Computed values

With HSE06 hybrid DFT, we obtain for a (0001)-oriented PdRh2 surface (P-3m1, no. 164) (film thickness 13.2 Å) a near-Fermi-level density of states (DOS, window half-width ≈ 0.2 eV) of 1.020 states/eV per atom.
With HSE06 hybrid DFT, we obtain for PdLa4PS2 (P2/m, no. 10) a formation energy of -1.82 eV/atom.